Simulation summary

| Compound | Symmetry | Method | Atomic volume [A^3/atom] |
|---|---|---|---|
| Cs4BaSr3Sb3AsO12 | P3 | r2SCAN | 22.3 |
| Zn2PtO4 | Imma | r2SCAN | 11.2 |